[PBEsol+DMFT] HfVSb (I4/mmm, no. 139): largest lasting magnetic moment of any d shell in the paramagnetic regime = 0.253 Bohr magnetons, highest instantaneous on-site magnetic moment of the d electrons = 1.848 Bohr magnetons, quasiparticle mass enhancement = 1.229
[PBEsol+DMFT] CrCo2Zn3 (Cmmm, no. 65): largest lasting magnetic moment of any d shell in the paramagnetic regime = 3.333 Bohr magnetons, highest instantaneous on-site magnetic moment of the d electrons = 3.596 Bohr magnetons
[PBEsol+DMFT] FeCo3Si2 (Cm, no. 8), Cm ordering, 38% unlike pairs: largest lasting magnetic moment of any d shell in the paramagnetic regime = 2.265 Bohr magnetons, highest instantaneous on-site magnetic moment of the d electrons = 2.540 Bohr magnetons
[PBEsol+DMFT] Ti3Se4 (C2/m, no. 12): largest lasting magnetic moment of any d shell in the paramagnetic regime = 0.481 Bohr magnetons, highest instantaneous on-site magnetic moment of the d electrons = 1.600 Bohr magnetons, quasiparticle mass enhancement = 1.384
[PBEsol+DMFT] Zr3NbGa2C2 (P-6m2, no. 187): largest lasting magnetic moment of any d shell in the paramagnetic regime = 0.000 Bohr magnetons, highest instantaneous on-site magnetic moment of the d electrons = 1.695 Bohr magnetons, quasiparticle mass enhancement = 1.027
[PBEsol+DMFT] CrOBrCl3 (P1, no. 1): largest lasting magnetic moment of any d shell in the paramagnetic regime = 0.610 Bohr magnetons, highest instantaneous on-site magnetic moment of the d electrons = 1.881 Bohr magnetons
[PBEsol+DMFT] MnCo2Al4 (R-3m, no. 166): largest lasting magnetic moment of any d shell in the paramagnetic regime = 2.666 Bohr magnetons, highest instantaneous on-site magnetic moment of the d electrons = 2.984 Bohr magnetons
[PBEsol+DMFT] Co3PtCu (R3m), at 7.5 GPa: largest lasting magnetic moment of any d shell in the paramagnetic regime = 1.181 Bohr magnetons, highest instantaneous on-site magnetic moment of the d electrons = 1.736 Bohr magnetons, quasiparticle mass enhancement = 2.692
[PBEsol+DMFT] NaRhBr6 (R-3, no. 148): largest lasting magnetic moment of any d shell in the paramagnetic regime = 0.112 Bohr magnetons, highest instantaneous on-site magnetic moment of the d electrons = 1.245 Bohr magnetons, quasiparticle mass enhancement = 1.034
[PBEsol+DMFT] alpha-NbPd3, +3% (110) biaxial strain: largest lasting magnetic moment of any d shell in the paramagnetic regime = 0.181 Bohr magnetons, highest instantaneous on-site magnetic moment of the d electrons = 1.783 Bohr magnetons, quasiparticle mass enhancement = 1.159
[PBEsol+DMFT] Nb3Ir (Pm-3n, no. 223): largest lasting magnetic moment of any d shell in the paramagnetic regime = 0.038 Bohr magnetons, highest instantaneous on-site magnetic moment of the d electrons = 1.718 Bohr magnetons, quasiparticle mass enhancement = 1.089
[PBEsol+DMFT] NbCo3Ni2 (P4/mmm, no. 123): largest lasting magnetic moment of any d shell in the paramagnetic regime = 1.260 Bohr magnetons, highest instantaneous on-site magnetic moment of the d electrons = 1.755 Bohr magnetons, quasiparticle mass enhancement = 2.523